First-principles data

Task: estimate the r2SCAN+rVV10 result for AlCl3 adsorbed on hydroxylated rutile SnO2(110), with 4.7 terminal OH and 4.7 bridging OH per nm² (coverage 0.78 per nm², intact) (remark: a bond of the surface opens).
Answer: net Bader charge of the adsorbate 0.06 e and adsorbate-induced shift of the vacuum level 0.59 eV

Task: estimate the hybrid DFT (HSE06) result for polar orthorhombic ZrO$_2$ with Si substituting for 3.12% of the cations (stress-free, one quasi-random Zr31SiO64 cell, single domain, axis 1 the long one and 3 along the polarization as counted from fluorite) (remark: not checked against measurements).
Answer: stiffness coefficient C11 303 GPa, stiffness coefficient C22 386 GPa, stiffness coefficient C33 389 GPa, stiffness coefficient C23 130 GPa, stiffness coefficient C13 88 GPa and stiffness coefficient C12 116 GPa

Task: estimate the r2SCAN-D4//ωB97X-D3(BJ) result for the gas-phase dissociative electron attachment e⁻ + TeMe(vinyl) → Te(vinyl) + CH3⁻ (remark: not checked against measurements).
Answer: thermochemical threshold E$_{th}$(0 K) 2.17 eV

Task: estimate the ωB97M-V//ωB97X-D3(BJ) result for the gas-phase dissociation TaCl2(OEt) → TaCl(OEt) + Cl (remark: not checked against measurements; spin-contaminated; a ground state's spin is unsure).
Answer: 0 K bond dissociation energy 4.71 eV